DFT results

- MnMg2I3Br3 (space group #1): DFT-PBEsol (remark: doubtful: it includes the strain energy of another functional's geometry) mixing energy relative to Mg2MnI6 and Mg2MnBr6 in the P-31m structure 9.986 meV atom⁻¹